First-principles data

## crystalline MoNbN2 on amorphous Al2O3
r2SCAN results
remark: a learned potential made the glass; this method failed its lab check
effective work function: 3.675 eV